Simulation summary

r2SCAN+rVV10 gives the reaction Si-H* + AlEt3 → Si-Et* + AlHEt2 (ligand's swap with surface hydrogen) on Si(100)-(2×1) with a monolayer of hydrogen (one H on every dimerized Si) (in-plane supercell area of 1.18 nm²) (remark: so low a frequency is only rough) a lower bound on the transition state's imaginary frequency of 193 cm-1.